Crystal  Symmetry  System  measured  Theory  Theoretical bandgap energy [eV]
EuCu2Ga2  P4/nmm  -  -  DFT (r2SCAN)  0.00
NbFeP  Pnma  -  -  hybrid DFT (HSE06)  0.00
MgTlO6I(11-20) surface  P312  10.4 Å film  -  DFT-LDA  0.57
LiYPtGe  F-43m  -  -  hybrid DFT (HSE06)  1.12
Sr2MgSb2  Cmc2_1  -  -  SCAN+rVV10  1.17
Au5Ag4Zn4  I4/m  (110) surface, 14.2 Å film  -  hybrid DFT (HSE06)  0.00
HfW3Pd4Si4  Pm  -  -  hybrid DFT (HSE06)  0.00
ScMnFeCoC  Pmmm  -  -  HSE12  0.00
CaRhZn(010) surface  Pnma  13.1 Å film  -  hybrid DFT (HSE06)  0.00
RaSr2S3  P-3m1  -  -  r²SCAN-L  2.60
Sr5Si4  C2/m  (010) surface, 9.6 Å film  -  HISS  0.00
Hf2CSb(11-20) surface  P6_3/mmc  8.4 Å film  -  hybrid DFT (HSE06)  0.00
NaCuZrTe3  Pnma  -  -  DFT (r2SCAN)  0.26
CsNaCdO2  C2/c  -  -  hybrid DFT (HSE06)  2.72
Rb2PBr5  I4mm  (100) surface, 7.7 Å film  -  hybrid DFT (HSE06)  3.62
Cs3InBr4  I4/mmm  -  -  hybrid DFT (HSE06)  3.79
Ni2AgIn(10-10) surface  P-3m1  14.6 Å film  -  SG4  0.00
Na3GaH6  Fm-3m  -  -  GW (G₀W₀@HSE06)  3.32
ScSb5Se3Te6  Cm  free-standing 2D crystal, 1 layer  -  DFT-LDA  0.75
Sc4FeTe(010) surface  C2/c  12.1 Å film  -  HISS  0.00
Ba2SnBiO6  Fm-3m  -  -  hybrid DFT (HSE06)  0.00
ordered Ba0.5Ca0.5P  P-6m2  -  -  GW (G₀W₀@HSE06)  1.27
alpha-ruthenium tetraphosphide  P2_1/c  -  band gap 0.38 eV (r, CdP4 type, powder, 300 to 500 K, thermal gap, twice the resistivity activation energy, resistivity vs temperature)  DFT-LDA  0.70
MgNd2TiO6  P21/c  -  -  HISS  5.68